First-principles data

| Compound | Symmetry | Case | Method | Result |
|---|---|---|---|---|
| hcp Re | P63/mmc | Mo substituting for Re, 1 in 36 | PBEsol | energy of substitution 0.5 eV |
| CdInAlO4 | R3m | (11-20) surface, 5.0 Å film | HSE06 | calculated band gap 2.2 eV |